First-principles data

| formula | symmetry | theory | bulk modulus B [GPa] |
|---|---|---|---|
| Li4Cu2SbAsS8 | P1, triclinic | r2SCAN | 42 |
| Re3B4 | P63/mmc | r2SCAN | 359 |
| Li11Ti24N36 | Pmmm, orthorhombic | r2SCAN | 215 |
| Ti3RuO8 | Immm | r2SCAN | 243 |
| Sc8C4S2IBr | Pmm2 | r2SCAN | 103 |
| Hf5Pt2Cu3In3Sn2 | Cm, monoclinic | r2SCAN | 127 |
| TlAg2Zn2(AsO4)3 | C2/c, monoclinic | r2SCAN | 112 |
| ScAu2Ga | Amm2, orthorhombic | r2SCAN | 100 |
| Ga3RhO6 | C2/m, monoclinic | r2SCAN | 183 |
| Nb4WO13 | P1, triclinic | r2SCAN | 174 |
| Ca2FeGaO6 | P2_1/c, monoclinic | r²SCAN+U | 170 |
| Ti8TaW11N20 | Pm, monoclinic | r2SCAN | 360 |
| Cs2KHgInTeS3 | P2_1/c, monoclinic | r2SCAN | 17 |
| Ce2AsO2 | P-3m1, trigonal | r2SCAN | 113 |
| Zr35Po | P-6m2, hexagonal | r2SCAN | 94 |
| YRh6As4 | P-6m2, hexagonal | r2SCAN | 194 |